Calculated properties

At the r2SCAN+SOC level, Ti3Mo2C5 [C2/m, #12] shows an energy of formation of -0.68 eV/atom.

At the r2SCAN meta-GGA level, As substituting for S (site 1 of 5) in 15R-ZnS [R3m] (1 in 15) shows a lattice constant a of 3.807 Å, a lattice constant c of 47.24 Å, a mean distance from the doped site to its 4 nearest neighbours of 2.393 Å and a change in volume per atom of 0.927 %.

According to DFT-LDA, the Fe2CoNi (11-20) surface [R3m, #160] (film 7.4 angstroms in thickness) has a net moment of 1.96 μB/atom.

According to EAM (force field), Fe2Co7Al3 [Immm] has a bulk modulus of 175 GPa.

According to DFT-LDA, the Y2ScGe2 (1 0 0) surface [P4/mbm, #127] (film 3.6 angstroms in thickness) has a work function of 3.19 eV.

According to DD-r2SCANH+SOC, substitutional arsenic on the nitrogen site (next to 2 Al and 2 Ga) in InGaAl2N4 [Amm2, #38] (1/32 substitution) has a calculated widest gap near the Fermi level of 3.155 eV and a calculated gap between filled and empty levels of 3.155 eV.

According to DFT (PBEsol), the (010) surface of Ca3Pd4Sn2 [C2/m] (6.8 Å film) has a surface energy of 1.10 J/m2.

According to PET-MAD-S 1.6 (machine-learned potential), substitutional bismuth on the tungsten site in Nb4WC2N3 [P-6m2, #187] (1/4 substitution) has a substitution energy of 5.16 eV.

At the r2SCAN meta-GGA level, a neutral selenium antisite on the sulfur site (next to 4 Cd) in Cd4HgS2Se3 [P1, #1] (pure-element reservoirs, 30-atom supercell) shows a defect formation energy of 0.12 eV.

At the HSE12s level, a (010) film of ZrRuIn (about 12 Å thick ({001} on the underlying tetragonal axes)) shows a work function of 3.98 eV.

According to r2SCANh, Mg2Si2P3As [C2, #5] has a calculated widest gap near the Fermi level of 2.030 eV and a calculated gap between filled and empty levels of 2.030 eV.

At the DFT (PBEsol) level, a neutral missing silicon atom in TiSiO4 [F-43m, #216] (24-site supercell) shows a net spin moment of the cell of 4 μB and a largest spin moment on one atom of 0.703 μB.

According to r2SCAN meta-GGA, a neutral missing zinc atom (site 5 of 5) in MgZn5S5Se [P3m1, #156] (36-site supercell) (remark: doubtful: the moment doesn't fit the electron count, so bands are partly filled on this k-mesh) has a calculated widest gap near the Fermi level of 2.336 eV and a calculated gap between filled and empty levels of 0.000 eV.

At the DFT (PBEsol) level, the Nb4CrN5 (0 0 1) surface [I4/m, #87] (film 4.3 angstroms in thickness) shows a calculated band gap of 0.00 eV.

According to WC, the Cd2STe (11-20) surface [R3m, #160] (film 6.5 angstroms in thickness) has a calculated smallest direct gap of 1.547 eV.

According to r2SCAN meta-GGA, NbRu4CuAl4 [Amm2] has a density of states within about 0.4 eV of the Fermi level of 0.312 states/eV per atom.

At the DFT (PBEsol) level, FePt4Ni3 [I4/mmm] shows a transverse speed of sound in a polycrystal of 2.599 km/s and an elastic Debye temperature of 367.9 K.

At the optPBE-vdW level, Zn substituting for Ga in La2InGa [P4/mmm] (1 in 8) shows a density of states within about 0.4 eV of the Fermi level of 0.782 states/eV per atom.

According to SevenNet-l3i5+D3(BJ) (machine-learned potential), Ca4AuAgN2 [Amm2, #38] has a bulk modulus of 60 GPa.

At the PBEsol+D3(BJ) level, a neutral sulfur antisite on the tin site (site 3 of 4) in SnSSe [P3m1, #156] (pure-element reservoirs, 36-atom supercell) (remark: doubtful: it includes the strain energy of another functional's geometry) shows a defect formation energy of 1.88 eV.

At the r2SCAN meta-GGA level, the orthorhombic LaTiO3 (1 0 0) surface (film 5.6 angstroms in thickness) shows a surface energy of 1.25 J/m2.

At the HSE06 hybrid DFT level, substitutional selenium on the sulfur site in Cd4HgSTe4 [R3m, #160] (1/4 substitution) shows a calculated widest gap near the Fermi level of 0.744 eV and a calculated gap between filled and empty levels of 0.744 eV.

According to DFT (PBEsol), substitutional niobium on the hafnium site (site 1 of 2) in CaHf4S8 [R-3m, #166] (1/8 substitution) (remark: doubtful) has a substitution energy of 1.51 eV.

At the HSE06 hybrid DFT level, the Ti5PdSb2 (1 0 1) surface [I4/mcm, #140] (film 11.5 angstroms in thickness) shows a calculated band gap of 0.00 eV.